| Compound | Symmetry | Case | Theory | Result |
|---|---|---|---|---|
| KInSbH | R3m | (11-20) facet, 9.1 Å film | HSE06 hybrid DFT | VBM depth below vacuum 4.35 eV |
| Hf2RuSi2 | C2/m | Co atom occupying a Ru lattice site, 1 in 6 | optB86b-vdW | mean density of states in a window of roughly ±0.4 eV centred on EF 0.513 states/eV per atom |
| HfTiSe4 | Imma | - | DFT (PBEsol) | mean atomic volume 22.9 Å³/atom |
| CaScZn4 | F-43m | Ag substituting for Zn, 1 in 16 | DFT (PBEsol) | substitution energy 0.12 eV |